Computed values

crystal, space group, case, method, remark, conduction-band effective mass [mₑ]
NaLiTa2O6, No. 65, -, GGA-PBE, -, 0.45
In4Al2P3As3, Cm, -, GGA-PBEsol, -, 0.06
LaYZr2O7, No. 74, -, PW91, -, 0.80
1T-hafnium disulfide, -, "sheet, 3 layers", PBE+D3(BJ), -, 0.44
CaBaHfZrO6, No. 6, -, r²SCAN, -, 0.66
SbAsO5, No. 15, -, LDA, -, 0.44
Bi2SSeTe, No. 160, -, PBE+D3(BJ), doubtful: the gap is so narrow that the bands may be inverted, 0.14
FeTeS, Pmn21, -, GGA-PBE, -, 1.40
Be2ZnF6, No. 21, -, GGA-PBEsol, -, 0.79
GeHf2N4, P21/m, -, GGA-PBEsol, -, 0.44
ScSbTe3, No. 10, -, r2SCAN+D3(BJ)-ATM, -, 0.36
ZrGeSi4N8, No. 6, -, GGA-PBEsol, -, 0.73
Ga2TeSe, Cm, -, LDA, -, 0.17
B12AsP, No. 160, -, r2SCAN+D4, -, 0.35
CdI2-type platinum dioxide, -, "sheet, 4 layers", WC, -, 0.91
Ga2TeS, -, sheet, r²SCAN, -, 0.22
AgSbBr4, P2/m, "sheet, 1 layer", PBE+D3(BJ), -, 0.44
InBr3, C2/m, -, LDA, -, 0.37
In3GaAl4O12, No. 146, -, AM05, -, 0.30
Sr2Ca2SnGe, No. 31, -, RPBE+D3, -, 0.21
HfZrGeSiO8, No. 82, -, GGA-PBEsol, -, 1.56
CdAl2S4 (cadmium thioaluminate), No. 5, -, WC, -, 0.27
CdSnAsP, No. 9, -, r²SCAN, -, 0.03
CdAl2SO3, No. 166, -, LDA, -, 0.25
B2CSe, No. 160, -, rev-vdW-DF2, doubtful, 0.51
BN, P-6m2, "sheet, 3 layers", LDA, -, 0.52
ordered Sn0.2Si0.4Ge0.4, No. 8, -, r²SCAN, -, 0.26
ordered SnSe0.25S1.75, No. 156, -, PBE+D3(BJ), -, 0.39
HfZrGe2O8, Pm, -, GGA-PBEsol, -, 0.65
HfGe3Si4O16, No. 1, -, r²SCAN, -, 0.61
SnGeS2Se2, Cm, "sheet, 2 layers", PBE+D3(BJ), doubtful: the gap is so narrow that the bands may be inverted, 0.32
Ti2SnSi3O12, No. 1, -, GGA-PBEsol, -, 1.29